Computed values

revPBE run on monoclinic CoPtNi2Si4 [#11] finished: density of states within about 0.4 eV of the Fermi energy = 0.286 states/eV per atom
RPBE run on covellite CuS [P63/mmc], N substituting for S (4-fold site), 16.7% N finished: density of states within about 0.4 eV of the Fermi energy = 0.360 states/eV per atom
PBEsol run on orthorhombic PdGe, (010) facet, 7.2 Å film finished: density of states within about 0.4 eV of the Fermi energy = 0.437 states/eV per atom
SCAN run on Hf2CSn MAX phase [#194], neutral Sn-on-Hf antisite, 32-atom cell finished: density of states within about 0.4 eV of the Fermi energy = 0.310 states/eV per atom